| Crystal | Case | Method | Remark | Result |
|---|---|---|---|---|
| alpha-cristobalite SiO₂(101) with mixed OSiMe3/OH termination (2.4 and 2.4 groups/nm², respectively) | band of the antisymmetric Si-C stretch of CH3 bonded to Si (mixed with the rock of CH3 bonded to Si; one mode per cell) at the reacting site after the step O-H* + SiMe3(NMe2) → O-SiMe3* + HNMe2, in-plane cell area of 1.6 nm² | r2SCAN+rVV10 | one of several forms of this termination; the product may have lower forms | mean bond distance of the stretching bonds 1.864 Å; k∥ (Cartesian, interatomic, along the bond) 14.9 eV/Å²; contrib. of named motion to band 47 % |
| silicon (001) (clean, 2x1 reconstruction) | band of the Ge-O stretch of OH bonded to Ge (one mode per cell) at the reacting site after the step H2O(g) → OH* + H* (at neighbouring atoms of two dimers in one row (bare Ge and bare Ge)), in-plane cell area of 2.4 nm² | rev-vdW-DF2 | the product may have lower forms | mean bond distance of the stretching bonds 1.826 Å |
| bare molybdenum (110) substrate | band of the symmetric Mo-C stretch of C bonded to three Mo, O and W (mixed with the symmetric Mo-O stretch of O bonded to C and three Mo; the lower in wavenumber of 2 such; one mode per cell) at the reacting site after the step W(CO)6 → W(CO)5* + CO*, in-plane cell area of 1.1 nm² | rev-vdW-DF2 | the product may have lower forms | mean bond distance of the stretching bonds 2.327 Å |
| (NH₂ + H)/AlN(101̄0) at full coverage (one NH₂ atop each surface Al, one H atop each surface N) | band of the Al-N stretch of NH2 bonded to Al (mixed with the motion of the slab's own bonds; rock of NH2 bonded to Al; 4 modes per cell) at the reacting site before the step N-H* + Hf(NMe2)4 → N-Hf(NMe2)3* + HNMe2, in-plane cell area of 0.9 nm² | rev-vdW-DF2 | - | mean bond distance of the stretching bonds 1.844 Å |
| bare tungsten (110) substrate | band of the C-C stretch of CH2 bonded to C and Ru (mixed with the C-C stretch of CH3 bonded to C; one mode per cell) at the reacting site after the step Ru(dmbd)(CO)3 → Ru(dmbd)(CO)2* + CO* (dmbd = 2,3-dimethylbutadiene), in-plane cell area of 1.1 nm² | rev-vdW-DF2 | the product may have lower forms | mean bond distance of the stretching bonds 1.429 Å |
| Ru(0001)-(2×2)-O (hcp hollow, 1/4 ML) | band of the symmetric Ru-C stretch of CH3 bonded to three Ru (one mode per cell) at the reacting site after the step AlMe3 → AlMe2* + Me*, in-plane cell area of 1.0 nm² | rev-vdW-DF2 | the product may have lower forms | mean bond distance of the stretching bonds 2.329 Å |
| clean β-Ga₂O₃(010) slab | band of the antisymmetric Ga-N stretch of N bonded to two C and two Ga (mixed with the skeletal bend at N bonded to two C and two Ga; skeletal bend at Ga bonded to N and three O; one mode per cell) at the reacting site after the step SiMe3(NMe2) → SiMe3* + NMe2*, in-plane cell area of 1.4 nm² | rev-vdW-DF2 | the product may have lower forms | mean bond distance of the stretching bonds 2.036 Å |
| hydroxylated wurtzite ZnO(0001) (5.6 bridging OH/nm²) | band of the Hf-O stretch of O bonded to Hf and Zn (one mode per cell) at the reacting site after the step O-H* + HfCl4 → O-HfCl3* + HCl, in-plane cell area of 1.1 nm² | rev-vdW-DF2 | the slab has an unscreened polarization field; the product may have lower forms | mean bond distance of the stretching bonds 1.865 Å |